DFT results

r2SCAN predicts that Au6Cu5Pd (space group P4/mmm, tetragonal) has a magnetic moment of 0.0 μB/atom.
MS2 predicts that Al12Pd7 (space group P3m1, trigonal) has a magnetic moment of 0.0 μB/atom.